compound, space group, case, functional, remark, result
Sr₂ZrO₄ (Ruddlesden-Popper), -, "(001) film under -2% biaxial strain, Pbca, axes of the ideal Ruddlesden-Popper cell with a ≤ b", LDA, not checked against measurements, a 4.024 angstrom; cell parameter along the b axis 4.024 angstrom; cell length c 12.689 angstrom; volume per f.u. 102.72 Å3; average bond angle at the anions bridging octahedra 155.0 deg
molybdenite (MoS₂), P6₃/mmc, lead-for-molybdenum substitution, r2SCAN+rVV10 with HSE06 band edges, -, q_max (stable charge states) 0.00 e; lowest thermodynamically stable charge state -2 e
Ga-Zn-O in the amorphous phase (Ga:Zn at. ratio 1:1), -, "Ga atom (bonded to 4 O; 3.66 Å from the defect) at an O vacancy holding one H (charge +1; as H on metal; the missing O was bonded to 1 Ga and 3 Zn; nearest metals Zn at 1.7 Å, Zn at 1.8 Å, Zn at 2.6 Å, Ga at 3.2 Å and Ga at 3.2 Å)", r2SCAN, such values missed their lab check; a learned potential made the glass; includes a lasting rearrangement of the glass, ⁷¹Ga C_Q 15.1 MHz; quadrupolar asymmetry parameter η_Q 0.38
bare ruthenium(0001), -, "reaction [C2H3O2]* + HfI4 → I* + [C2H3O2]HfI3* at a full inhibitor layer of acetic acid (bound by AcOH → C2H3O2* + ½ H2; 7.6 per nm²), less one molecule per cell,, cell footprint 1.57 nm², gas pressure set to 10 Pa", transition-state theory on rev-vdW-DF2//r2SCAN+rVV10, "not checked against measurements; a higher saddle may lie on the way; from a constrained structure, not a true saddle; the top may be a constrained point on the way into the layer; with estimated vibrations", "base-10 logarithm of the per-site net rate in s⁻¹ at 150 °C, assuming no competing reactions -5.4; base-10 logarithm of the per-site net rate in s⁻¹ at 250 °C, assuming no competing reactions -4.6; base-10 logarithm of the per-site net rate in s⁻¹ at 350 °C, assuming no competing reactions -4.0"